DFT results

When 4L GaS (AbbA/BccB/CbbC/BaaB) (atomic planes listed from the bottom, A/B/C for anions and a/b/c for cations) is calculated with DFT (LDA) (remark: not checked against measurements), the avg. ESP at layer 2 atoms minus avg. ESP at layer 1 atoms (bottom-up numbering) is -17.4 mV, the avg. ESP at layer 3 atoms minus avg. ESP at layer 2 atoms (bottom-up numbering) is 0.7 mV and the avg. ESP at layer 4 atoms minus avg. ESP at layer 3 atoms (bottom-up numbering) is -30.1 mV.

We ran rev-vdW-DF2 on a 5-layer stack of InSe in AbbA BccB CaaC AbbA CaaC stacking (sites lettered from the bottom, anions in capitals) (remark: not checked against measurements) and found that its avg. ESP at layer 2 atoms minus avg. ESP at layer 1 atoms (bottom-up numbering) is 14.0 mV, its avg. ESP at layer 3 atoms minus avg. ESP at layer 2 atoms (bottom-up numbering) is -3.7 mV, its avg. ESP at layer 4 atoms minus avg. ESP at layer 3 atoms (bottom-up numbering) is -10.8 mV and its avg. ESP at layer 5 atoms minus avg. ESP at layer 4 atoms (bottom-up numbering) is -9.8 mV.